- cesium sodium sulfide (Cs3NaS) [No. 194]: PBE total magnetic moment per atom 0.00 μB/atom
- iron(II) molybdate (FeMoO4) [No. 109]: r2SCAN+U total magnetic moment per atom 0.00 μB/atom
- cesium barium bromide (CsBaBr3) [No. 161]: r2SCAN+rVV10 total magnetic moment per atom 0.00 μB/atom
- calcium gallium arsenide (Ca5Ga2As6) [No. 55]: r2SCAN total magnetic moment per atom 0.00 μB/atom
- CsAlTe2 [C2/c]: r2SCAN+rVV10 total magnetic moment per atom 0.00 μB/atom
- Zr2FeNi3 intermetallic [No. 166]: r2SCAN total magnetic moment per atom 0.42 μB/atom
- Ba3NF3 [Pm-3m]: HSE06 total magnetic moment per atom 0.00 μB/atom
- alpha-trimanganese tetraoxide: r2SCAN total magnetic moment per atom 0.00 μB/atom [experimental value: saturation moment per atom 0.264 μB (body-centred tetragonal)]
- dysprosium copper oxide (Dy2CuO4) [No. 64]: PBEsol (remark: 4f moments left out) total magnetic moment per atom 0.00 μB/atom
- Sr2NbO3N [No. 107]: r2SCANh total magnetic moment per atom 0.00 μB/atom
- RbKCl [R3m]: r2SCAN+rVV10 total magnetic moment per atom 0.00 μB/atom
- LiTbMgHg4 intermetallic [No. 119]: r2SCAN (remark: 4f moments left out) total magnetic moment per atom 0.00 μB/atom
- lanthanum nickel silicide (LaNi3Si3) [No. 223]: r2SCAN total magnetic moment per atom 0.00 μB/atom
- thallium magnesium fluoride (Tl2MgF6) [No. 74]: r2SCAN total magnetic moment per atom 0.00 μB/atom
- cesium lithium thallium chloride (CsLi2TlCl4) [No. 124]: r2SCAN+rVV10 total magnetic moment per atom 0.00 μB/atom
- thallium copper iron sulfide (TlCuFeS2) [No. 9]: r2SCAN total magnetic moment per atom 0.00 μB/atom
- lanthanum rhodium phosphide (LaRhP) [No. 109]: r2SCAN total magnetic moment per atom 0.00 μB/atom
- lutetium aluminum selenide (LuAlSe3) [No. 62]: r2SCAN+rVV10 total magnetic moment per atom 0.00 μB/atom
- K2CO3 [P-62m]: r2SCAN total magnetic moment per atom 0.00 μB/atom
- cesium silver iron bromide (Cs2AgFeBr6) [No. 225]: r2SCAN+U total magnetic moment per atom 0.00 μB/atom
- potassium sodium oxide (KNaO) [No. 129]: r2SCAN total magnetic moment per atom 0.00 μB/atom
- iron vanadium tungsten oxide (FeVWO7) [No. 146]: r2SCAN+U total magnetic moment per atom 0.00 μB/atom
- K2AgBS3 [No. 2]: r2SCAN+rVV10 total magnetic moment per atom 0.00 μB/atom
- potassium aluminum hydride (KAlH4) [No. 216]: HSE06 total magnetic moment per atom 0.00 μB/atom
- nickel bismuth sulfide (Ni3Bi2S2) [No. 59]: r2SCAN total magnetic moment per atom 0.00 μB/atom
- LaBeAl3 intermetallic [No. 107]: r2SCAN total magnetic moment per atom 0.00 μB/atom
- potassium sodium fluoride (KNaF2) [No. 141]: r2SCAN total magnetic moment per atom 0.00 μB/atom
- uranium vanadium carbide (U2VC3) [No. 166]: r2SCAN (remark: the magnetic order is undecided) total magnetic moment per atom 0.00 μB/atom
- ScIn intermetallic [No. 123]: r2SCAN total magnetic moment per atom 0.00 μB/atom
- manganese lead arsenide (MnPbAs) [No. 129]: r2SCAN total magnetic moment per atom 0.00 μB/atom
- Cs2ReOF4 [No. 123]: PBE total magnetic moment per atom 0.00 μB/atom
- CuHf2N3 [Cmc21]: HSE06 total magnetic moment per atom 0.00 μB/atom